Calculations on a substitutional Cd impurity at the Ga site in wurtzite GaN (P63mc) (charge 0, spin 1/2, about Cs symmetry, nucleus: Ga with 4 N at 1.91 to 1.95 Å, 4.77 Å from the atom with the most spin, mean of 2 alike) with DD-PBE0 on HSE06 geometries yield a nuclear quadrupole coupling constant (NQCC) of gallium-69 of -8.32 MHz and a N↑ − N↓ in the atom's Voronoi cell of 0.000 electrons.

With HSE06 ΔSCF on r2SCAN+rVV10 geometries, we obtain for a C atom (bonded to 2 C and F) of intact adsorbed hexafluorobutadiene on clean (0001) surface of β-Si3N4 (adsorption density 0.67 nm⁻²) (remark: its lab check passed, but had no case like this; the surface is metastable, as it has a lower form; at best metastable, as a reacted form is lower; less sure, as electrons probably drifted into a level that the hole pulls down) an E_B(C 1s) (adsorbate-free surface E_vac = 0, calibrated to one experimental line) of 294.04 eV.

With r2SCAN+rVV10 with HSE06 band edges, we obtain for a substitutional P impurity at the Bi site in BiSbTe3 (P2/m) (chemically ordered alloy) (remark: this method missed its lab check) a sole stable charge state of 0.00 e.

Calculations on the reaction Al(C2H5)3* → Al(C2H5)2* + C2H5* on Al-terminated Al3Ti(110) whose surface already holds 5.0 C2H5 per nm² (surface cell area 1.4 nm²) with harmonic transition-state theory on optB88-vdW//rev-vdW-DF2 (remark: the same calculation in rev-vdW-DF2 missed its lab check on clean surfaces' barriers; the layer rearranges into a higher form than its reference, and a lower one may exist; may be too fast, as any rise to the separated fragments isn't counted; further bonds break past the saddle) yield a log10 of the reactive sticking probability at 300 °C, assuming no blocking by the layer of -15.7.

With optB88-vdW//rev-vdW-DF2, we obtain for Pt(CH2CHCH2)2 adsorbed on silicon-terminated PtSi(011) (lattice axes b < a < c) with a precoverage of 17.7 Pt per nm² (surface cell area 1.58 nm²) (remark: the same calculation in rev-vdW-DF2 missed its lab check on clean surfaces; the surface itself rearranges) an adsorption energy, with more negative values meaning stronger binding of -3.36 eV.

With PBEsol, we obtain for the band of the antisymmetric C-H stretch of CH2 bonded to C and N (the lower in wavenumber of 2 such; one mode per cell) at the reacting site before the step O-H* + (O)2Hf(NEtMe)2* → (O)3Hf(NEtMe)* + HNEtMe (earlier: Hf(NEtMe)4 binds at O-H and loses NEtMe as HNEtMe, then the grafted group loses NEtMe as HNEtMe to another O-H) on amorphous SiO2 with 4.1 OH per nm² (1.5 nm² cell) (remark: not checked against measurements; one small patch, and a learned potential made the glass) an IR intensity per cell from the dynamic dipole normal to the surface of 2.2 km/mol.

With G0W0@ωB97X-D3(BJ)//ωB97X-D3(BJ), we obtain for gaseous SnCl2 (name: tin dichloride) (remark: not checked against measurements) a binding energy of occupied level 8, counted from the highest, with levels of like energy grouped of 24.8 eV.

Calculations on a pair made of a substitutional S impurity at the O site and a substitutional Sn impurity at the Hf site in monoclinic HfO2 (P21/c) (charge +4, at a 3-fold site of O, C1 symmetry, local vibrational mode: the 2nd highest of 2, mainly a stretch of O-S) with PBEsol at r2SCAN's lattice (remark: its lab check passed, but had no case like this) yield a vibrational frequency in the harmonic approximation of 852 1/cm.

Calculations on a bilayer of α-In2Se3-type In2Te3 (fourfold side up) on α-In2Se3-type In2Te3 (fourfold side down) in AbBcA BaCcB stacking (sites lettered from the bottom, anions in capitals) with optB86b-vdW (remark: not checked against measurements; a layer's own planes slip at some shifts, so it may keep its form only by symmetry) yield an electrostatic potential jump from the vacuum below to the vacuum above of 63.1 mV, an interlayer C-mode frequency (rigid-layer approximation) of 12.4 1/cm, a rigid-layer LBM frequency of 19.5 1/cm and an interlayer electrostatic potential difference (top minus bottom, averaged over each layer's atoms) of 65.4 mV.

Calculations on an O atom (bonded to 1 Ga and 3 Zn; 3.93 Å from the defect) at an O vacancy with one H 2.8 Å away (charge -1; as H on metal; the missing O was bonded to 3 Ga; the metals nearest to the vacant site are Ga at 1.5 Å, Ga at 1.6 Å, Ga at 2.5 Å, Zn at 3.3 Å and Zn at 3.7 Å) in amorphous Ga-Zn oxide (Ga:Zn = 1:2) with HSE06 on r2SCAN geometries (remark: such values missed their lab check; a learned potential made the glass; metals trap two of the electrons, and in HSE06 such forms are almost never as stable as charge +1) yield a ¹⁷O quadrupolar coupling constant C_Q of -2.49 MHz.

With PBEsol ΔSCF on r2SCAN geometries, we obtain for a substitutional Co impurity at the Al site in rhombohedral LaAlO3 (charge 0, atom: Al with 6 O at 1.89 to 1.91 Å, 3.8 Å from the defect) (remark: such values missed their lab check, which had only other elements) a ΔE_B(Al 2p) relative to the perfect crystal of 0.03 eV.

Calculations on a substitutional As impurity at the Zr site in monoclinic ZrO2 (μ_tot(q = -2) = 1 μB, μ_tot(q = -3) = 0 μB) with HISS (remark: one charge is never the lowest (negative U); the same atoms are lower as another defect; a lower electronic state was found; such barriers missed their lab check, and real ones can be far lower) yield a height of the crossing point above the initial-state minimum in the configuration coordinate diagram, electron capture at q = -2 of 0.12 eV and a Marcus electron-capture barrier, q = -2 of 0.11 eV.

Calculations on Sb on Zn's site in wurtzite ZnO (P63mc) (net spin 0 μB at charge +3 and 1 μB at charge +2, in a metastable form at charge +3) with HSE06 + one-dimensional multiphonon theory (remark: one charge is never the lowest (negative U); from an extrapolated curve; near or past the s-wave limit, so it only shows fast capture; such values missed their lab check badly, and real capture can be far faster) yield an electron capture cross-section σ_n at room temperature via direct multiphonon emission, defect charge q = +3 before capture of 1e-12 cm², an electron capture cross-section σ_n at 150 K via direct multiphonon emission, defect charge q = +3 before capture of 1.4e-12 cm², an electron capture cross-section σ_n at 450 K via direct multiphonon emission, defect charge q = +3 before capture of 1e-12 cm², a C_n (300 K, direct multiphonon capture, defect charge q = +3 before capture) of 2.4e-05 cm³/s and an activation energy of the electron capture cross-section near 300 K, charge state +3 of 0.00 eV.

With r²SCAN, we obtain for a Si dangling bond (backed by two Si and one O) with As in place of the Si near the interface of SiO2 on Si0.75Ge0.25(001) strained to Si (Si0.75Ge0.25 side of interface 2, d = 0.8 Å) (remark: one site in one model; not checked against measurements) a passivation reaction energy (negative if exothermic) exchanging atoms with grey As and Si (Fermi level at mid-gap of Si0.75Ge0.25) of 0.06 eV.

Calculations on a shorted capacitor of polar (Pca21) Hf0.5Zr0.5O2 (111) between Ru(0001) electrodes (6 cation planes thick, ordered alloy, hcp Ru strained to fit the film, abrupt single-domain model, polarization counted from cubic fluorite, with V in place of all the outermost cations and 1/2 O added for each outermost cation at its top interface, at the bottom electrode) with LDA on r2SCAN+rVV10 geometries (remark: the same calculation in r2SCAN+rVV10 missed its lab check; sensitive to spin; includes any change in the interface's bonding) yield a change in electron Schottky barrier height on polarization reversal (P away from minus toward the electrode) of -0.14 eV.

Calculations on an O vacancy near the interface of HfSiO4 on Si(001) (0.9 Å into the amorphous HfSiO4 from interface 1, the upper (001) face of Si against HfSiO4, total charge 0, reaction: Si-Si + H2 → Si-H + H-Si) with RPBE (remark: one path at one site in one model; not checked against measurements) yield an activation barrier in the forward direction of 1.41 eV, a reverse energy barrier of 1.72 eV and a reaction energy of -0.31 eV.

Calculations on a freestanding (011)-oriented monoclinic Hf0.5Zr0.5O2 (P21/c) thin film with a thickness of 8 cation layers (Hf and Zr on alternating planes, each surface covered with 1 HF per 38 Å² cell) with PBEsol on r2SCAN+rVV10 geometries (remark: not checked against measurements) yield a surface energy (mean of both faces, relative to the crystal and free HF at 0 K) of 0.42 J/m^2, a formation energy relative to monoclinic P21/c bulk and gas-phase HF at 0 K of 122.3 meV per cation and a ΔE per adsorbed HF with respect to the clean film (negative when adsorption is favored) of -2.679 eV.

Calculations on the reaction H(surface) + HCl(g) → Cl(surface) + H2(g) on 4H-SiC(000-1) (top C atoms each bonded to one H) after replacing 3.1 H/nm² with Cl (0.98 nm² surface cell) with HSE06//r2SCAN+rVV10 (remark: r2SCAN+rVV10 missed its lab check on metals; on the hexagonally stacked one of this polytype's two terraces) yield a cumulative average reaction energy up to this coverage, starting from zero of 0.98 eV and a ΔE_r averaged over the coverage interval starting at 1.0 nm⁻² and ending at this coverage of 1.00 eV.

With G0W0@ωB97X-D3(BJ)//ωB97X-D3(BJ), we obtain for gaseous TaCl5(CO) (name: carbonylpentachlorotantalum) (remark: not checked against measurements) a binding energy of occupied level 1, counted from the highest, with levels of like energy grouped of 11.0 eV, a binding energy of occupied level 2, counted from the highest, with levels of like energy grouped of 11.8 eV, a binding energy of occupied level 3, counted from the highest, with levels of like energy grouped of 11.9 eV, a binding energy of occupied level 4, counted from the highest, with levels of like energy grouped of 13.1 eV, a binding energy of occupied level 5, counted from the highest, with levels of like energy grouped of 13.7 eV and a binding energy of occupied level 6, counted from the highest, with levels of like energy grouped of 13.8 eV.

Calculations on the band of the bend of OH bonded to two Al and Hf (the lower in wavenumber of 2 such; 2 modes per cell) at the reacting site before the step O-H* + O-Hf(OH)3* → (O)2Hf(OH)2* + H2O (earlier: HfCl4 binds at O-H and loses Cl as HCl, then H2O replaces the grafted group's Cl with OH, releasing HCl (three times)) on hydroxylated α-Al2O3(0001) slab bearing 15.3 bridging OH per square nanometer of surface (cell area 1.4 nm²) with r2SCAN+rVV10 (remark: not checked against measurements; less sure, as it couples to atoms that were held) yield an IR intensity per cell from the dynamic dipole normal to the surface of 12 km/mol.

With r²SCAN, we obtain for a Zn atom (bonded to 4 O; 3.91 Å from the defect) at an O vacancy with one H 3.5 Å away (charge -1; as H on metal; the missing O was bonded to 3 In and 1 Ga; the metals nearest to the vacant site are In at 1.6 Å, In at 1.8 Å, In at 2.2 Å, Zn at 3.5 Å and Ga at 3.6 Å) in InGaZnO4 (amorphous) (remark: such values missed their lab check; a learned potential made the glass; metals trap two of the electrons, and in HSE06 such forms are almost never as stable as charge +1) a ⁶⁷Zn quadrupole coupling constant (C_Q) of 34.7 MHz and an EFG asymmetry parameter η of 0.25.

Calculations on a substitutional Cd impurity at the Ga site in beta-Ga2O3 (C2/m) (charge 0, spin 1/2, on the Ga site with 6 O at a mean 2.00 Å, about C1 symmetry, nucleus: O with 3 Ga at 1.85 to 2.05 Å and 1 Cd at 2.21 Å, 3.07 Å from the atom with the most spin) with HSE06 yield a principal component of A(¹⁷O) with the smallest absolute value of 3.13 MHz, a ¹⁷O principal hyperfine coupling constant (middle by magnitude) of 3.25 MHz, a largest-magnitude principal value of the ¹⁷O hyperfine tensor of -21.5 MHz and a core spin-polarisation contribution to A_iso(¹⁷O) of 6.93 MHz.

With r2SCAN+rVV10, we obtain for a cluster of 3 Nb atoms on a MoSe2 monolayer (most stable structure located, not reacted with the substrate) (remark: this method missed its lab check) a per-atom dissociation energy of the supported cluster into isolated adatoms of 1.53 eV, an E/atom above the bulk metal of 3.06 eV and a binding energy per atom relative to free atoms (positive = bound) of 3.70 eV.

With HSE06, we obtain for a regular As-As bond with added Cl near the interface of Al2O3 on As-terminated In0.5Ga0.5As(001) (1.2 Å below the upper Al2O3/As-terminated In0.5Ga0.5As(001) interface (interface 1), in the In0.5Ga0.5As) (remark: one site in one model; the passivant doesn't stay bonded at the defect; includes a wider rearrangement of the stack; not checked against measurements) a dissociation energy for release of a free Cl atom, defect charge q = 0 in both initial and final states of 2.86 eV, an E_b vs. free Cl atom (E_F = E_V of In0.5Ga0.5As, positive when bound) of 2.86 eV, a binding energy with respect to free atomic chlorine for a mid-gap Fermi level in In0.5Ga0.5As (positive means favourable) of 3.00 eV and an E_bind(Cl) (isolated-atom reference, exothermic positive, E_F = E_CBM of In0.5Ga0.5As) of 3.26 eV.

Calculations on an In atom (neighbours O at 2.09, 2.11, 2.16, 2.20, 2.22 and 2.26 Å; nearest metal Ga at 3.07 Å) in amorphous In-Ga oxide (In:Ga = 1:2) (defect-free, quenched sample 6) with HSE06 ΔSCF on r2SCAN geometries (remark: not checked against measurements; a learned potential made the glass) yield an In 3d core-level shift (CLS) from the mean In binding energy in the pristine film of -0.04 eV.

With PBEsol ΔSCF on r2SCAN+rVV10 geometries, we obtain for a Cl atom (in AlCl2; bonded to Al; one of 2 alike) of the adsorbed product of the step AlCl3 → AlCl2* + Cl* on clean Ge(100)-p(2×2) with buckled dimers (adsorption density 0.78 nm⁻²) (remark: not checked against measurements; the product may have lower forms) a Cl 2p3/2 core-electron binding energy shift (ΔCEBE) relative to Cl bound to Al in an isolated AlCl3 molecule of -3.28 eV.

With binary-encounter-Bethe (BEB) theory on G0W0 levels//ωB97X-D3(BJ), we obtain for gaseous TaCl3Br2 (name: dibromotrichlorotantalum) (remark: not checked against measurements) a k_ion (Maxwellian electrons, k_BT = 2 eV) of 5e-16 m³/s, a k_ion (Maxwellian electrons, k_BT = 3 eV) of 4.7e-15 m³/s, a k_ion (Maxwellian electrons, k_BT = 5 eV) of 3.3e-14 m³/s and a k_ion (Maxwellian electrons, k_BT = 10 eV) of 1.7e-13 m³/s.

Calculations on the acid dissociation [GaF3(H2O)3] ⇌ [GaF3(OH)(H2O)]⁻ + H2O + H⁺ in aqueous solution with LC-ωPBE-D3(BJ)/SMD//B3LYP-D4 with no outer waters and a literature proton hydration energy (remark: the same calculation in ωB97M-V/SMD missed its lab check; the method's mean absolute error on like measurements is 4.1 log units) yield an acid ionization constant (pK_a) at 25 °C of 3.5.

Calculations on the reaction Mo((CH3)3CN)2(N(CH3)2)2* → Mo((CH3)3CN)2(N(CH3)2)* + N(CH3)2* on Mo(321) precovered with 7.8 O per nm² (surface cell area 1.67 nm²) with r2SCAN+rVV10//rev-vdW-DF2 (remark: the same calculation in rev-vdW-DF2 missed its lab check on clean surfaces' barriers; the layer rearranges into a higher form than its reference, and a lower one may exist; it may split as it lands) yield an energy barrier for the surface reaction from the adsorbed initial state of 0.59 eV.

Calculations on t-phase HfO2 (P42/nmc) with 6.25% Gd (cation-site basis) and 1.56% compensating O vacancies (O-site basis) (epitaxially strained to the (111) plane of the polar phase at -3% biaxial strain, in its own lowest-energy orientation, single Hf30Gd2O63 SQS) with HSE06 on r2SCAN+rVV10 geometries (remark: not checked against measurements; the tetragonal cell is distorted, and is tetragonal only on average; 4f levels left out) yield an offset of the highest occupied level from that of the polar Pca2_1 film, aligned at the anions of -0.08 eV and a CBM relative to the polar Pca21 film's CBM, anion-aligned of 0.59 eV.

With vdW-DF2, we obtain for Si2Cl6 adsorbate on the clean (111) surface of palladium (molecular adsorption, coverage 0.95 nm⁻²) (remark: the same calculation in r2SCAN+rVV10 missed its lab check; at best metastable, as a reacted form is lower in r2SCAN+rVV10) an E_ad (negative values indicate attraction to the surface) of -0.63 eV.

Calculations on a substitutional Hf impurity at the Al site in wurtzite AlN (P63mc) (q = 0, S = 1/2, approximate Cs symmetry) with PBEsol on HSE06 geometries yield a sum of Al atomic spin populations of 0.38 electrons, a sum of Hf atomic spin populations of 0.27 electrons and a sum of N atomic spin populations of 0.35 electrons.